Computed values

| crystal | space group | system | method | remark | result |
|---|---|---|---|---|---|
| tetragonal ScAu2O4 | I41/a, tetragonal | - | DFT-LDA | doubtful: a missing or small moment may come from starting with too little spin, or none | electronic density of states near the Fermi level (within about 0.4 eV) 0.518 states/eV per atom |
| hexagonal V2Mn3Au | P63/mmc, hexagonal | lattice fixed to that of Nb2Mn3Au | AM05 | - | electronic density of states near the Fermi level (within about 0.4 eV) 1.353 states/eV per atom |
| tetragonal Nb2VPt | P42/mmc, tetragonal | ferromagnetic (100) sheets with alternating magnetization | HSEsol | - | electronic density of states near the Fermi level (within about 0.4 eV) 0.543 states/eV per atom; largest atomic spin magnetic moment 0.969 Bohr magnetons |
| triclinic TaVTi2Se8 | P-1, triclinic | lattice fixed to that of TaVSn2Se8 | rVV10 | - | electronic density of states near the Fermi level (within about 0.4 eV) 0.630 states/eV per atom; spin polarization ratio near the Fermi energy 50.17 %; largest atomic spin magnetic moment 1.796 Bohr magnetons |
| tetragonal Sr2PtAuGa12 | I4/mmm, tetragonal | (100) plane strained biaxially by +2% | GGA-PBEsol | - | electronic density of states near the Fermi level (within about 0.4 eV) 0.289 states/eV per atom; strain energy 5.195 meV/atom; avg. in-plane stress (+ = tension) 2.174 GPa |
| orthorhombic LiAgCu4Ga2S8 | Amm2, orthorhombic | - | optB88-vdW | - | electronic density of states near the Fermi level (within about 0.4 eV) 0.637 states/eV per atom |
| monoclinic Ag2As2S7 | C2/m, monoclinic | lattice fixed to that of Ag2P2S7 | HSE06 hybrid DFT | - | electronic density of states near the Fermi level (within about 0.4 eV) 0.317 states/eV per atom |
| orthorhombic Hf3Co2Ru2Si5 | Pmm2, orthorhombic | lattice fixed to that of Hf3Co2Ni2Si5 | GGA-PBEsol | - | electronic density of states near the Fermi level (within about 0.4 eV) 0.469 states/eV per atom |
| rhombohedral Nb7Ni | R-3m, rhombohedral | - | vdW-DF2 | - | electronic density of states near the Fermi level (within about 0.4 eV) 1.004 states/eV per atom |
| monoclinic Ca2CoPt3 | C2/m, monoclinic | - | DFT-LDA | - | electronic density of states near the Fermi level (within about 0.4 eV) 0.826 states/eV per atom; largest atomic spin magnetic moment 1.032 Bohr magnetons |
| triclinic Al3Ga3N3P2As | P1, triclinic | - | GGA-PBEsol | - | electronic density of states near the Fermi level (within about 0.4 eV) 0.044 states/eV per atom |
| trigonal NbMo3S3Se5 | P3m1, trigonal | under 1 GPa | SCAN | - | electronic density of states near the Fermi level (within about 0.4 eV) 0.218 states/eV per atom |
| Nb3Co8Zn | P3m1 | - | SCAN+rVV10 | - | electronic density of states near the Fermi level (within about 0.4 eV) 1.096 states/eV per atom; spin polarization ratio near the Fermi energy -20.76 %; largest atomic spin magnetic moment 1.460 Bohr magnetons |
| ScBi3Ru2O9 | C2/m | at 20 GPa | r2SCAN+rVV10 | - | electronic density of states near the Fermi level (within about 0.4 eV) 0.265 states/eV per atom; spin polarization ratio near the Fermi energy -68.74 %; largest atomic spin magnetic moment 0.713 Bohr magnetons |
| monoclinic Mg2Nb3O8 | C2/m, monoclinic | - | WC | doubtful: a missing or small moment may come from starting with too little spin, or none | electronic density of states near the Fermi level (within about 0.4 eV) 0.293 states/eV per atom |
| monoclinic Y6P3As2Bi | C2/m, monoclinic | - | BEEF-vdW | - | electronic density of states near the Fermi level (within about 0.4 eV) 0.137 states/eV per atom |